Calculated properties

MnCuGa in P63/mmc; r2SCAN+rVV10; bulk modulus 119 GPa
Cu₂Pt₇Ac₃ in R-3m; r²SCAN; width of the hyperbolic range of photon energy 0.00 eV; chroma C* 5; lightness L* 80; redness a* -1; yellowness b* 5; least plasma energy over polarisations 2.83 eV
BeAg₂SiS₄ in I-4, (112) surface; r²SCAN; surface energy 0.56 J/m²
Zn₄OsSc₅ in R-3m; r²SCAN; volume 18.0 Å³ per atom